With DFT-HSE06, we obtain for a Ge dangling bond backed by two Si and one Ge near the interface of SiO2 on relaxed Si0.75Ge0.25(001) (0.9 Å into the Si0.75Ge0.25 from interface 1, total charge 0, reaction: Ge-H → bare Ge + H in a nearby bond) (remark: one path at one site in one model; the products have a lower arrangement; this method missed its lab check) a reaction energy (final less initial state) of 1.93 eV. With DFT-r2SCAN, we obtain for rock salt ZnO with Mn on 8.33% of the cation sites (stress-free, one quasi-random Zn44Mn4O48 cell) (remark: the same calculation in r2SCAN+rVV10 missed its lab check; a structure has almost no gap, so the k-mesh may be too coarse) an energy relative to the wurtzite phase of 188.7 meV per formula unit. With r2SCAN with HSE06 band edges, we obtain for Si on Ga's site in Ga7AlAs8 (F-43m) (an ordered alloy, on the 4a site with 4 As neighbours at a mean 2.46 Å, in the growth that favours it most, with chemical potentials relative to the elements of -0.16 eV for Si and -0.82 eV for Ga) (remark: not checked against measurements) a formation energy with Fermi level at valence band top (charge +1) of -0.39 eV, a formation energy with Fermi level at valence band top (charge -1) of 3.28 eV and a formation energy with Fermi level in mid gap of 0.35 eV. Calculations on the Co(CO)(NO)(NH3) + CO dissociation channel of the isolated Co(CO)2(NO)(NH3) molecule with CCSD(T)//ωB97X-D3(BJ) (remark: not checked against measurements; some of this molecule's thresholds have a large triples correction) yield a bond dissociation energy at 0 K of 1.34 eV. With PW6B95-D3(BJ)//ωB97X-D3(BJ), we obtain for the reactant adduct in the vapor-phase protolysis step Al(CH3)3 + CH3CH2OH → Al(CH3CH2O)(CH3)2 + CH4 (spin-zero state) (remark: not checked against measurements) an enthalpy at 298 K relative to the separated reactants of -80.4 kJ/mol. With rev-vdW-DF2//r2SCAN+rVV10, we obtain for the ligand transfer F* + NbCl5 → Cl* + NbFCl4, which hands Cl to a top Hf atom (originally bonded to 5 F and 3 O) on fluorinated (-111)-oriented slab of monoclinic HfO2 with 18.3 × 10¹⁴ fluorine atoms per cm² (1.31 nm² slab cell) (remark: not checked against measurements; the starting site has a lower form; the surface is metastable, as it has a lower form) an energy of the most strongly bound state found (relative to the separated reactants) of -0.93 eV. Calculations on the aqueous cleavage of the Si-H bond of Si(SiH3)(SnH3)(OH)-H (a cluster model of SiGeSn) by HF2⁻ (3 further explicit waters, etchant at 1 mol/L, associative path) with LC-ωPBE-D3(BJ)/SMD//B3LYP-D4 (remark: this method missed its lab check) yield a Gibbs energy of the reactant complex relative to the separated reactants (25 °C) of 20.5 kJ/mol, a Gibbs energy of the first transition state relative to the separated reactants (Si-F forms, 25 °C) of 66.4 kJ/mol, a Gibbs energy of the intermediate relative to the separated reactants (adduct, 25 °C) of 37.8 kJ/mol, a Gibbs energy of the second transition state relative to the separated reactants (Si-H breaks and H transfer, 25 °C) of 63.7 kJ/mol and a Gibbs energy of the product complex relative to the separated reactants (25 °C) of -55.2 kJ/mol. Calculations on an O atom (of a hydroxyl; neighbours Ga at 1.84 Å (which has 4 O), Zn at 2.02 Å (5 O); H at 0.983 Å; 0.98 Å from the defect) at interstitial H (charge +1; as a hydroxyl; nearest metals Ga at 2.4 Å, Zn at 2.5 Å, In at 2.9 Å, Zn at 3.0 Å and Ga at 3.3 Å) in a-InGaZnO4 (cooling rate 3 K/ps) with r2SCAN with a full core hole (remark: such values missed their lab check; a learned potential made the glass) yield a shift of the onset of the O K-edge absorption (relative to the same atom without the defect) of 2.23 eV and a shift of the centroid of the O K-edge absorption (relative to the same atom without the defect) of 1.23 eV. With r2SCAN-D4/SMD//B3LYP-D4, we obtain for Si–N bond cleavage in Si(CH3)(NH2)2-NHSiH3 (a cluster model of SiCN) by aqueous F⁻ in the presence of NH4⁺ (explicit solvation by 3 extra waters, 1 molar etchant in preassociated form, associative channel) (remark: this method missed its lab check; in ωB97M-V/SMD it lies below a neighboring minimum, so is no barrier from that side) a Gibbs energy of the second transition state relative to the separated reactants (2 H transfers, 25 °C) of 35.9 kJ/mol. With PBEsol (partly with r2SCAN force constants) + T-matrix and Boltzmann transport, we obtain for Sc on Al's site in alpha-Al2O3 (R-3c) (charge -1, 1 unpaired electron, no free-carrier scattering, averaged over directions) (remark: the same calculation in r2SCAN missed its lab check on dopants that give free carriers; the defect's scattering is probably a little low; leaves out scattering by the defect's spin or reorientation; sensitive to a small gap between the defect's levels) a lattice thermal conductivity at 300 K (1e17 defects/cm³) of 36.5 W/(m K), a lattice thermal conductivity at 300 K (1e18 defects/cm³) of 36.4 W/(m K), a lattice thermal conductivity at 300 K (1e19 defects/cm³) of 35.7 W/(m K), a lattice thermal conductivity at 300 K (1e20 defects/cm³) of 31.2 W/(m K) and a lattice thermal conductivity at 300 K (1e21 defects/cm³) of 19.7 W/(m K). Calculations on the etch step (*N)2(*NH)SiBr + HF(g) + H2O(g) → (*N)2SiBrF···*NH2 + H2O(g) (HF adding across the Si-N back bond (to *NH), with H2O as the proton's relay) on β-Si3N4(0001) with 6.0 × 10¹⁴ NH2/cm² and 6.0 × 10¹⁴ NH/cm² (A_cell = 1.50 nm²) with RPBE//r2SCAN+rVV10 (remark: r2SCAN+rVV10 missed its lab check on barriers; a proton is already shared or passed in the adsorbed state) yield an activation barrier (from the adsorbed state) of 1.96 eV. With PBEsol on rescaled r2SCAN geometries, we obtain for Al3Ru2 (I4/mmm, tetragonal) (remark: not checked against measurements) a bulk ballistic conductance per area at 300 K (along [1-1-1]) of 0.331 ×10¹⁵ S/m². With HISS, we obtain for a Ge dangling bond (backed by two Ge and one O) near the interface of SiO2 on Ge(001) (0.6 Å into the Ge from interface 1, total charge 0, reaction: Ge• + NH3 → Ge-NH2 + H) (remark: one path at one site in one model; the bonds that change differ from those named; the released atom ends up bonded, not free; not checked against measurements) a reverse barrier of 0.39 eV. With r2SCAN+rVV10 on rescaled rev-vdW-DF2 geometries, we obtain for atomic hydrogen incorporated interstitially just below the Si-terminated (110) facet of Mo3Si (7 H adatoms per cell (10.3 nm⁻²), the most weakly bound one moved to its preferred subsurface site no deeper than 2.15 Å while the rest remain adsorbed) (remark: the same calculation in rev-vdW-DF2 missed its lab check on pure metals) an energy relative to H on the surface of 0.69 eV. Calculations on a complex of a hafnium dopant on a lanthanum site and an oxygen vacancy defect (Hf_{La}–Vac_{O}) in hexagonal lanthana (charge 0, spin 1/2, on the O site with 4 La at a mean 2.39 Å, about Cs symmetry, nucleus: Hf with 4 O at 2.04 to 2.19 Å, part of the defect, 3.49 Å from the atom with the most spin) with DFT-HSE06 (remark: hardly checked against measurements for such a metal; this charge is never the stable one; the isotropic part lacks core polarization) yield an isotropic ¹⁷⁷Hf hyperfine coupling a of -111 MHz and an axial ¹⁷⁷Hf hyperfine coupling b (A∥ = a + 2b) of 2.69 MHz. With r2SCAN ΔSCF on HSE06 geometries, we obtain for an N atom (bonded to 2 Al at 1.84 to 1.94 Å and 2 Ga at 1.90 to 1.91 Å; 4.6 Å from the defect's centre; 1.3 Å into the Al0.25Ga0.75N from the interface at the N face (000-1) of Al0.25Ga0.75N) at an N vacancy (charge +3; 5.8 Å into the Al0.25Ga0.75N from the interface at the N face (000-1) of Al0.25Ga0.75N) in a stack of slab of Al0.25Ga0.75N with Si3N4-covered polar faces (remark: atoms' shifts narrowly missed their lab check; one small model of the interface) a core-level N 1s binding-energy shift (relative to the mean line inside the Al0.25Ga0.75N without the defect) of 0.71 eV. Calculations on HF-induced Si–Cl bond rupture in SiH3-Cl in aqueous media (plus 3 explicit H2O, etchant conc. 1 M, proceeding associatively) with DLPNO-CCSD(T)/CBS//B3LYP-D4 plus ωB97M-V/SMD solvation (remark: this method missed its lab check; no saddle was found, so a constrained structure stands in for it) yield a Gibbs energy of the second transition state relative to the separated reactants (Si-Cl breaks, 25 °C) of 19.2 kJ/mol. With rev-vdW-DF2, we obtain for the band of the C-H stretch of CH bonded to two C and Ir (mixed with the antisymmetric C-H stretch of CH2 bonded to two C; 5 modes per cell) at the reacting site after the step O-H* + Ir(EtCp)(cod) → O-Ir(cod)* + EtCpH (cod = 1,5-cyclooctadiene) on α-cristobalite SiO2(101) with 4.9 single silanols per nm² (1.6 nm² cell) (remark: the product may have lower forms) a mean length of the stretching bonds of 1.101 Å. With binary-encounter-Bethe (BEB) theory on Hartree-Fock orbitals with an ωB97M-V threshold, we obtain for gaseous Si(OMe)3(OiPr) (name: isopropoxytrimethoxysilane) (remark: this method missed its lab check) a peak total electron-impact ionization cross section of 23.8 Å². With rev-vdW-DF2, we obtain for solid Cr(C14H17)2 (C14H17 has SMILES Cc1cc2c(C)c(C)c(C)c(C)c2[cH-]1) (crystalline molecular solid, C2/c symmetry, primitive-cell Z = 2) a density of 1.340 g/cm³ and a lattice constant along the unique axis of 13.453 Å. Calculations on Al-site Co at an a+c mixed threading dislocation (TMD) in aluminum nitride (AlN) (P6_3mc, hexagonal) (Burgers vector b = 1/3⟨11-23⟩, ξ ∥ [0001], glide plane (1-100), most stable core structure found, defect spacing of 10.0 Å along the dislocation line) with HSE06 on r2SCAN geometries (remark: not checked against measurements) yield a most stable charge state (at the core, Fermi level at mid-gap) of -1 e, a most stable charge state (in the bulk, Fermi level at mid-gap) of -1 e, a transition level above the bulk valence band (0/-1, at the core) of 2.50 eV, a transition level above the bulk valence band (-1/-2, at the core) of 3.74 eV, a transition level above the bulk valence band (+1/0, in the bulk) of 0.56 eV and a transition level above the bulk valence band (0/-1, in the bulk) of 2.11 eV. With DFT-HSE06, we obtain for a lead dopant on an aluminum site (Pb_{Al}) in Al7N8Sc (Cm, monoclinic) (atomically ordered alloy, substitution at the 2a Wyckoff site, 4 neighbouring N atoms, average site–N distance 1.91 Å) (remark: a charge may not be stable; this method missed its lab check) a lowest stable charge of -2 e. With LAK + defect scattering theory, we obtain for interstitial fluorine (F_{i}) in AlCu (C2/m, monoclinic) (with one Cu atom displaced from its lattice site, β = 125°) (remark: not checked against measurements; less reliable, as a host atom has left its site) a residual resistivity in the dilute limit (averaged over directions) of 14.7 μΩ cm per at.%. With HSE06 on r2SCAN+rVV10 geometries, we obtain for ZrO2:(La,Cl) in the polar Pca2₁ phase, 6.25% cation-site La and 3.12% anion-site Cl (stress-free, one Zr30La2O62Cl2 SQS, homogeneous ferroelectric reversal along the tetragonal-mediated path) a theoretical band gap (at the transition state) of 5.3 eV. With PBEsol on HSE06 geometries, we obtain for an osmium dopant on a titanium site (Os_{Ti}) in antiferrodistortive STO (charge +1, spin 3/2, about C1 symmetry, nucleus: O with 2 Ti at 1.87 to 2.04 Å and 2 Sr at 2.69 to 2.70 Å, 4.3 Å from the atom with the most spin) (remark: some of the distortion may be the host's own) an isotropic ¹⁷O hyperfine coupling a of -0.26 MHz, an axial ¹⁷O hyperfine coupling b (A∥ = a + 2b) of -0.66 MHz, a quadrupole coupling eQVzz/h of ¹⁷O of -0.44 MHz and a net spin on the atom (in its Voronoi cell) of 0.011 electrons. With DD-r2SCAN, we obtain for a complex of a strontium dopant on a zirconium site and an oxygen vacancy defect (Sr_{Zr}–Vac_{O}) in monoclinic zirconium dioxide (P2_1/c, monoclinic) (ground-state structure at each charge state q) (remark: not checked against measurements) a lowest principal value of the elastic dipole (positive if it expands the crystal) (charge -2, Fermi level at the valence band top) of 6.3 eV, a middle principal value of the elastic dipole (positive if it expands the crystal) (charge -2, Fermi level at the valence band top) of 13.6 eV and a highest principal value of the elastic dipole (positive if it expands the crystal) (charge -2, Fermi level at the valence band top) of 22.5 eV. With optB86b-vdW on r2SCAN geometries, we obtain for La migration by the vacancy mechanism in Ni2Al3 (P-3m1) (on Ni's site, paired with a vacancy of Ni) (remark: not checked against measurements; the host rearranges differently round the pair and the lone vacancy; in the lowest pair an atom of Al has filled the Ni vacancy and left its own site empty) a solute-vacancy binding energy (positive if they attract) of 1.09 eV. Calculations on an aluminum-on-arsenic antisite (Al_{As}) in aluminum arsenide (AlAs) (M_tot = 2 μ_B at q = 0, M_tot = 1 μ_B at q = -1) with HSE06 + one-dimensional multiphonon theory (remark: from an extrapolated curve; other routes probably dominate; such values missed their lab check badly, and real capture can be far faster) yield a direct multiphonon capture cross-section at 300 K (electron capture at charge 0) of 1e-20 cm², a direct multiphonon capture cross-section at 150 K (electron capture at charge 0) of 7.6e-23 cm², a direct multiphonon capture cross-section at 450 K (electron capture at charge 0) of 1.8e-19 cm², a direct multiphonon capture coefficient at 300 K (electron capture at charge 0) of 2e-13 cm³/s, an activation energy of the capture cross-section near 300 K (electron capture at charge 0) of 0.19 eV and a direct multiphonon capture cross-section at 300 K (hole capture at charge -1) of 6e-21 cm². Calculations on an O atom (bonded to 2 In and 3 Zn at 1.98 to 2.38 Å) in a-In–Ga–Zn–O with cation ratio In:Ga:Zn = 5:1:6 (non-defective cell, melt-quench realization 6) with DFT-r2SCAN (remark: such values missed their lab check; a learned potential made the glass) yield a quadrupole coupling C_Q of ¹⁷O of 2.65 MHz and a field-gradient asymmetry η of 0.47. Calculations on a complex of substitutional arsenic and substitutional sulfur (As_{Si}–S_{Si}) in silicon (Si) (charge 0, spin 1/2, about Cs symmetry, nucleus: As with 3 Si at 2.37 Å, part of the defect, 4.01 Å from the atom with the most spin) with r2SCAN on HSE06 geometries (remark: the cell is far too small for this state; rough, as it's sensitive to the k-mesh; the isotropic part lacks core polarization; in a test radical the isotropic part was over 25% off the all-electron value) yield an isotropic ⁷⁵As hyperfine coupling a of 114 MHz and an axial ⁷⁵As hyperfine coupling b (A∥ = a + 2b) of 0.83 MHz. Calculations on a technetium dopant on a germanium site (Tc_{Ge}) in rutile germania (charge -1, spin 1, about D2h symmetry, nucleus: O with 2 Ge at 1.83 to 1.85 Å and 1 Tc at 2.01 Å, 2.01 Å from the atom with the most spin, mean of 4 alike) with DFT-HSE06 yield an isotropic ¹⁷O hyperfine coupling a of -0.38 MHz, an axial ¹⁷O hyperfine coupling b (A∥ = a + 2b) of -4.08 MHz, a quadrupole coupling eQVzz/h of ¹⁷O of 6.57 MHz, a field-gradient asymmetry η of 0.82, a net spin on the atom (in its Voronoi cell) of 0.052 electrons and a net p spin on the atom (in its PAW sphere) of 0.029 electrons. Calculations on a CuInP2S6-type monolayer of AgBiP2Se6 at the transition state of uniform reversal with its dipole like the polar form's (the polar form is taken with its dipole pointing up, in an applied vertical field D/ε0, positive upward, atoms held fixed) with DFT-PBEsol (remark: not checked against measurements) yield an energy relative to its polar form at -2 V/nm of 34.00 meV per 10-atom cell, an energy relative to its polar form at -1 V/nm of 38.22 meV per 10-atom cell, an energy relative to its polar form at -0.4 V/nm of 40.69 meV per 10-atom cell, an energy relative to its polar form at 0 V/nm of 42.31 meV per 10-atom cell, an energy relative to its polar form at 0.4 V/nm of 43.90 meV per 10-atom cell and an energy relative to its polar form at 1 V/nm of 46.25 meV per 10-atom cell.